First-principles data

KRb2ScCl6 (#148) by HSE06 hybrid DFT → crystallographic density Dx 2.420 g/cm^3, average nearest-neighbor distance 2.722 angstrom, lattice constant a 7.822 angstrom, cell length c 18.18 angstrom, mean bond length at the K site for 6-fold coordination 3.082 angstrom, mean bond length at the Rb site for 6-fold coordination 3.426 angstrom
Li3SbSe3S (#8) by r2SCAN meta-GGA (remark: doubtful) → average electron effective mass 0.75 m0
ordered SrSnAs0.25P0.75 (#8) by MACE-MPA-0 (machine-learned potential) → formation energy from the elements -0.60 eV atom⁻¹
Ta3ZrN4 (#187) by rev-vdW-DF2 → mean atomic volume 11.1 Å^3/atom
Au2AgAl (P4/mmm), on the lattice of Au2AgZn by WC → density of states within about 0.2 eV of the Fermi energy 0.252 states/eV per atom, average Fermi velocity 10.39 10⁵ m/s
PtGe2 (#225) by r2SCAN+rVV10 → formation energy from the elements -0.27 eV atom⁻¹
AlBNP (Pmc21), +3% biaxial strain in the (100) plane by SCAN+rVV10 → mean atomic volume 12.0 Å^3/atom
ordered SrZn0.5Cd1.5AlSi (#5) by HISS → calculated Eg 0.00 eV
Pb5SiC2 (#160) by r2SCAN meta-GGA → mean atomic volume 25.7 Å^3/atom
Zr4FeNi (#123) by HSE06 hybrid DFT → density of states within about 0.2 eV of the Fermi energy 0.468 states/eV per atom, near-EF spin polarization -22.73 %, maximum local spin moment 2.810 μB
VS (Cm) by HSE12s (remark: doubtful: a missing or small moment may come from starting with too little spin, or none) → calculated Eg 0.00 eV
MgLaNO (#26) by BEEF-vdW (remark: doubtful) → hole effective mass (harmonic mean over directions) 1.192 m0